{"formula": "4H-ZnS", "case": "(0001) biaxial strain, ε = +1.5%", "xc": "GW (G0W0@PBE)", "calculated bandgap [eV]": 3.2, "measured": "unstrained ZnS (4H, P63mc): band gap 3.85 eV"}
{"formula": "VTaO₄", "sg": "I-4m2, #119", "case": "alternating spin-up and spin-down (101) planes", "xc": "r2SCAN", "magnetic moment per atom [Bohr magnetons per atom]": 0.0}
{"formula": "LaCo2C2", "sg": "I4/mmm", "xc": "r2SCAN", "electronic DOS in a window of about ±0.2 eV centered on the Fermi energy [states/eV per atom]": 0.458}
{"formula": "Ni3SeO6", "sg": "R3", "xc": "PET-OMat-S (machine-learned potential)", "remark": "not the ground state", "C44 [GPa]": 74.11}
{"formula": "CdCoGaO₄", "sg": "Pnma, #62", "xc": "r2SCAN", "largest local magnetic moment (spin contribution) [μB]": 0.000}
{"formula": "BaAlSiH", "sg": "P3m1", "case": "-2.4% biaxial strain in the (0001) plane, other dimensions held", "xc": "PBE", "calculated direct gap Eg,dir [eV]": 1.317}
{"formula": "CuSbOS", "sg": "R3m, #160", "case": "P = 4 GPa", "xc": "SevenNet-0 (machine-learned potential)", "remark": "without LO-TO splitting", "highest Γ-point phonon frequency [1/cm]": 272}
{"formula": "KSrVO₄", "sg": "Pnma, #62", "xc": "PBE", "calculated direct gap Eg,dir [eV]": 3.761}
{"formula": "SnCuO₂", "sg": "P4mm, #99", "xc": "vdW-DF-cx", "remark": "doubtful: it relaxed to a cell whose proportions differ from the given one's by over 8%", "electronic DOS in a window of about ±0.2 eV centered on the Fermi energy [states/eV per atom]": 0.484, "average electron speed at the Fermi level [10⁵ m/s]": 3.228}
{"formula": "spinel HgCr₂S₄", "xc": "revTPSS", "remark": "doubtful: it includes the strain energy of another functional's geometry", "formation enthalpy [eV/atom]": -0.6}
{"formula": "HfN", "sg": "P6₃/mmc, #194", "xc": "PBEsol", "polycrystalline longitudinal sound velocity [km s⁻¹]": 5.803, "transverse wave speed cT in a polycrystalline solid [km s⁻¹]": 3.247, "θD from the mean sound velocity [K]": 473.0, "measured": "HfN (NaCl type, Fm-3m): Debye temperature 291 K (298 K, diffraction, X-ray Debye-Waller factors)"}
{"formula": "AuAg", "sg": "P-6m2, #187", "xc": "EAM (force field)", "cell volume per atom [Å³ per atom]": 17}
{"formula": "In₂CS", "sg": "R3m, #160", "case": "(0001) biaxial strain, ε = +1%", "xc": "PET-OMat-S (machine-learned potential)", "E_strain [meV per atom]": 2.036, "mean in-plane stress σ∥ (positive = tensile) [GPa]": 1.484}
{"formula": "FePtPd₂", "sg": "F-43m, #216", "xc": "SevenNet-0 (machine-learned potential)", "cell volume per atom [Å³ per atom]": 15}
{"formula": "V6GaGe", "sg": "Pm-3", "case": "+2% biaxial strain in the (001) plane", "xc": "PBE", "magnetic moment per atom [Bohr magnetons per atom]": 0.0}
{"formula": "WTaIrPt", "sg": "Pmm2", "case": "at 12 GPa", "xc": "LAK", "electronic DOS in a window of about ±0.2 eV centered on the Fermi energy [states/eV per atom]": 0.588, "average electron speed at the Fermi level [10⁵ m/s]": 4.563}
{"formula": "ordered Cd₀.₅Zn₀.₅Se", "sg": "R-3m, #166", "xc": "PBEsol", "remark": "doubtful", "electronic DOS in a window of about ±0.2 eV centered on the Fermi energy [states/eV per atom]": 0.243}
{"formula": "ZnAl2P2I2", "sg": "R3m", "xc": "rVV10", "electronic DOS in a window of about ±0.4 eV centered on the Fermi energy [states/eV per atom]": 0.340}
{"formula": "Ta7CrN8", "sg": "P-3m1", "xc": "PBEsol", "electronic DOS in a window of about ±0.4 eV centered on the Fermi energy [states/eV per atom]": 0.360}
{"formula": "YLuTa₂O₈", "sg": "C2, #5", "case": "under uniaxial strain of +3% in the [010] direction, other dimensions fixed", "xc": "PBE0@PBE", "calculated bandgap [eV]": 6.7}
{"formula": "CdZn₂STe₂", "sg": "Cm, #8", "xc": "PBEsol", "softest optical mode frequency at q = 0 (negative if unstable) [1/cm]": 42.44}
{"formula": "GeSe", "case": "2D form, ε = +2.25% along the shortest lattice translation, zero transverse strain", "xc": "HSE06@PBE", "E_vac − E_VBM [eV]": 4.7}
{"formula": "Li₂MgZrO₄", "sg": "I-4m2, #119", "case": "uniaxial [001] strain of +0.8%", "xc": "r2SCAN", "remark": "without LO-TO splitting", "highest Γ-point phonon frequency [1/cm]": 544}
{"formula": "WS₂", "case": "2D form, biaxially strained in plane by +1%", "xc": "GLLB-SC", "calculated bandgap [eV]": 2.2}
{"formula": "Fe2CoNi", "sg": "P4/mmm", "xc": "PET-OMat-S (machine-learned potential)", "remark": "without LO-TO splitting", "highest Γ-point phonon frequency [1/cm]": 253}
{"formula": "BaPbTi₂O₆", "sg": "Pm, #6", "xc": "PBE", "hole effective mass (harmonic mean over directions) [mₑ]": 0.606}
{"formula": "Co₆TiSi₂", "sg": "P-6, #174", "case": "P = 9 GPa", "xc": "PBE", "electronic DOS in a window of about ±0.2 eV centered on the Fermi energy [states/eV per atom]": 1.025}
{"formula": "MgSnO₃", "sg": "Pnma, #62", "xc": "PBE+D3", "cell volume per atom [Å³ per atom]": 12}
{"formula": "cubic BaTiO3", "sg": "Pm-3m", "xc": "LDA", "⟨ε∞⟩": 6.854, "zero-frequency electronic refractive index (directional average)": 2.618, "optical anisotropy Δn (ne − no)": 0.000, "measured": "refractive index 2.4 (cubic perovskite, single crystal); BaTiO3 (P4mm): electronic permittivity 5.4; BaTiO3 (phase not stated): size of the birefringence 0.061 (single crystal, at 546 nm, melt-grown, ferroelectric phase)"}
{"formula": "Ti2SiGe", "sg": "Pmmm", "case": "at 20 GPa", "xc": "LDA", "D(EF) [states/eV per atom]": 0.471}
{"formula": "ordered Ta₀.₅Nb₀.₅As₀.₂₅P₀.₇₅", "sg": "C2, #5", "case": "uniaxial [100] strain of -1%", "xc": "r2SCAN", "cell parameter a [angstrom]": 4.706, "cell length b [angstrom]": 11.55, "c-axis length [angstrom]": 4.754, "D_calc [g/cm^3]": 9.196, "average distance from each atom to its closest neighbor [angstrom]": 2.530, "smallest first-neighbour distance of phosphorus [angstrom]": 2.517}
{"formula": "thortveitite-type Y₂Si₂O₇", "case": "(100) biaxial strain, ε = +1.5%", "xc": "PBEsol", "longest O–neighbour distance in the first coordination sphere [angstrom]": 1.649, "lattice strain perpendicular to the (100) planes [%]": -1.297}